With r2SCAN+rVV10 with HSE06 band edges, we obtain for an AgCl (110) (Fm-3m)/GdScO3 (100) (Pnma) heterostructure (remark: 4f levels left out) a valence offset (film less substrate) of 0.618 eV and a conduction offset (film less substrate) of -3.31 eV.
With r2SCAN+rVV10 with HSE06 band edges, we obtain for a NaI (110) (Fm-3m)/MgSe2 (100) (Pa-3) heterostructure, lattice match 2 a valence offset (film less substrate) of -0.749 eV and a conduction offset (film less substrate) of 1.05 eV.
Calculations on a BaZrO3 (100) (Pm-3m)/Ge (110) (Fd-3m) heterostructure, lattice match 4 with r2SCAN+rVV10 with HSE06 band edges yield a valence offset (film less substrate) of -2.72 eV and a conduction offset (film less substrate) of 1.29 eV.
Calculations on a SnO2 (100) (P4_2/mnm)/RbLaO2 (10-14) (R-3m) heterostructure with r2SCAN+rVV10 with HSE06 band edges yield a valence offset (film less substrate) of -2.54 eV and a conduction offset (film less substrate) of -4.43 eV.
Calculations on F-43m ZnS(110) on P63mc AlN(11-20) with r2SCAN+rVV10 with HSE06 band edges yield a valence offset (film less substrate) of 0.690 eV and a conduction offset (film less substrate) of -1.55 eV.
With r2SCAN+rVV10 with HSE06 band edges, we obtain for a BeO (11-20) (P6_3mc)/SiO2 (10-11) (P3_221) heterostructure, lattice match 2 a valence offset (film less substrate) of 0.320 eV and a conduction offset (film less substrate) of 2.05 eV.
With r2SCAN+rVV10 with HSE06 band edges, we obtain for a ZnTe (110) (F-43m)/GeS (001) (Pnma) heterostructure, lattice match 2 a valence offset (film less substrate) of -0.143 eV and a conduction offset (film less substrate) of 0.202 eV.
With r2SCAN+rVV10 with HSE06 band edges, we obtain for Fm-3m CaSe(100) on F-43m CdTe(100) a valence offset (film less substrate) of -0.634 eV and a conduction offset (film less substrate) of 0.921 eV.
With r2SCAN+rVV10 with HSE06 band edges, we obtain for a MgSe (100) (Fm-3m)/Y3TaO7 (010) (C222_1) heterostructure a valence offset (film less substrate) of 1.24 eV and a conduction offset (film less substrate) of -1.29 eV.
Calculations on a Si3N4 (10-10) (P31c)/CuGaS2 (101) (I-42d) heterostructure with r2SCAN+rVV10 with HSE06 band edges yield a valence offset (film less substrate) of -1.03 eV and a conduction offset (film less substrate) of 2.93 eV.
With r2SCAN+rVV10 with HSE06 band edges, we obtain for a CdSe (100) (F-43m)/KZnF3 (100) (Pm-3m) heterostructure a valence offset (film less substrate) of 2.90 eV and a conduction offset (film less substrate) of -2.09 eV.
Calculations on a SnS (100) (Pnma)/MgSiAs2 (100) (I-42d) heterostructure with r2SCAN+rVV10 with HSE06 band edges yield a valence offset (film less substrate) of -0.476 eV and a conduction offset (film less substrate) of -1.00 eV.